First-principles data

## BiSb5Te9 [Cm], sheet, 2 layers
PBE+D3(BJ) results
conduction band minimum below the vacuum level: 4.31 eV

## Na2CdCl4 [Pbam], (010) surface, 11.8 Å film
GGA-PBEsol results
conduction band minimum below the vacuum level: 3.19 eV